## amorphous SiO2 surface with an OH density of 4.1 nm⁻², reaction O-[C3H9Si]* + Si(OH)(OtBu)3 → O-Si(OtBu)3* + [C3H9Si]OH (Si(OH)(OtBu)3 = tris(tert-butoxy)(hydroxy)silane) at a full inhibitor layer of (dimethylamino)trimethylsilane (bound by SiMe3(NMe2) + H* → SiC3H9* + C2H7N; 2.8 per nm²), surface cell area 1.45 nm², p = 10 Pa
transition-state theory on rev-vdW-DF2//r²SCAN+rVV10 results
remark: not checked against measurements; from a constrained structure, not a true saddle; one patch of a glass that a learned potential made; the final products' energy is unknown; the slab has a lower form; with estimated vibrations
log10 of the site-normalised net rate (s⁻¹) at 150 °C, parallel reactions not considered: -39.5
log10 of the site-normalised net rate (s⁻¹) at 250 °C, parallel reactions not considered: -32.6
log10 of the site-normalised net rate (s⁻¹) at 350 °C, parallel reactions not considered: -27.9

## clean W(110) surface, reaction Al(iBu)3 → Al(iBu)2* + iBu* (Al(iBu)3 = triisobutylaluminium) at a full inhibitor layer of butanethiol (bound by BuSH → C4H9S* + ½ H2; 6.1 per nm²), less one molecule per cell,, surface cell area 1.48 nm², p = 10 Pa
transition-state theory on r²SCAN+rVV10 results
remark: not checked against measurements; from a constrained structure, not a true saddle; the final products' energy is unknown; the inhibitors move aside, over an unknown barrier; the reference layer relaxed to a lower form; with estimated vibrations
log10 of the site-normalised net rate (s⁻¹) at 150 °C, parallel reactions not considered: -68.3
log10 of the site-normalised net rate (s⁻¹) at 250 °C, parallel reactions not considered: -55.9
log10 of the site-normalised net rate (s⁻¹) at 350 °C, parallel reactions not considered: -47.5

## clean Ru(0001) surface, reaction MoCl5 → MoCl4* + Cl* at a full inhibitor layer of butylphosphonic acid (bound by BuPO3H2 → PC4H10O3* + ½ H2; 5.7 per nm²), less one molecule per cell,, surface cell area 1.57 nm², p = 10 Pa
transition-state theory on r²SCAN+rVV10 results
remark: not checked against measurements; an inhibitor lifts off the surface, over an unknown barrier; each molecule is taken to wait as the bound ion; from a constrained structure, not a true saddle; includes a rearrangement of the surface; other bonds change too; the adsorbed precursor is ionized, so this holds only at about one per cell; the inhibitors move aside, over an unknown barrier; the reference layer relaxed to a lower form; the top may be a constrained point on the way into the layer; with estimated vibrations
log10 of the site-normalised net rate (s⁻¹) at 550 °C, parallel reactions not considered: -0.8

## (001)-oriented monoclinic HfO2 with an aminated surface of 3.8 NH2 bridges and 3.8 OH bridges per nm², reaction [C6H5N]H* + HfCl4 → [C6H5N]HfCl3* + HCl at a full inhibitor layer of aniline (bound by aniline + NH2* → C6H6N* + NH3; 3.8 per nm²), less one molecule per cell,, surface cell area 1.06 nm², p = 10 Pa
transition-state theory on rev-vdW-DF2//r²SCAN+rVV10 results
remark: not checked against measurements; from a constrained structure, not a true saddle; the slab has a lower form; the true top may be higher; with estimated vibrations
log10 of the site-normalised net rate (s⁻¹) at 150 °C, parallel reactions not considered: -1.5
log10 of the site-normalised net rate (s⁻¹) at 250 °C, parallel reactions not considered: 1.1
log10 of the site-normalised net rate (s⁻¹) at 350 °C, parallel reactions not considered: 1.0

## bare Cu(111), reaction HfCp(NMe2)3 → C11H22HfN3* + H* (by C-H scission; HfCp(NMe2)3 = (cyclopentadienyl)tris(dimethylamido)hafnium) at a full inhibitor layer of thiophene (bound by thiophene → C4H3S* + ½ H2; 4.7 per nm²), less one molecule per cell,, 1.48 nm² cell, gas at 10 Pa
transition-state theory on rev-vdW-DF2//r²SCAN+rVV10 results
remark: not checked against measurements; a product has no bond to the surface, and might desorb; assumes that the H is carried off; with estimated vibrations
log10 of the site-normalised net rate (s⁻¹) at 150 °C, parallel reactions not considered: -5.9
log10 of the site-normalised net rate (s⁻¹) at 250 °C, parallel reactions not considered: -5.3
log10 of the site-normalised net rate (s⁻¹) at 350 °C, parallel reactions not considered: -4.8

## clean TiN(100) surface, reaction [C12H28NSi]* + Ru(EtCp)2 → EtCp* + [C12H28NSi]Ru(EtCp)* (Ru(EtCp)2 = bis(ethylcyclopentadienyl)ruthenium) at a full inhibitor layer of (dimethylamino)dimethyl(octyl)silane (bound by SiMe2(nOct)(NMe2) → SiC12H28N* + ½ H2; 1.1 per nm²), less one molecule per cell,, surface cell area 1.78 nm², p = 10 Pa
transition-state theory on r²SCAN+rVV10 results
remark: not checked against measurements; from a constrained structure, not a true saddle; its electronic state is in doubt; the final products' energy is unknown; with estimated vibrations
log10 of the site-normalised net rate (s⁻¹) at 150 °C, parallel reactions not considered: -49.8
log10 of the site-normalised net rate (s⁻¹) at 250 °C, parallel reactions not considered: -40.3
log10 of the site-normalised net rate (s⁻¹) at 350 °C, parallel reactions not considered: -33.9

## clean Mo(110) surface, reaction C2H5* + H2 → C2H6 + H* at a full inhibitor layer of iodoethane (bound by EtI → C2H5* + I*; 2.6 per nm²), surface cell area 1.54 nm², p = 10 Pa
transition-state theory on r²SCAN+rVV10 results
remark: this method missed its lab check on layers' densities and losses; a lower path may exist; the loss may only thin the layer; the saddle may be that of another motion
log10 of the site-normalised net rate (s⁻¹) at 150 °C, parallel reactions not considered: -4.1
log10 of the site-normalised net rate (s⁻¹) at 250 °C, parallel reactions not considered: -1.8
log10 of the site-normalised net rate (s⁻¹) at 350 °C, parallel reactions not considered: -1.0
log10 of the site-normalised net rate (s⁻¹) at 450 °C, parallel reactions not considered: -0.4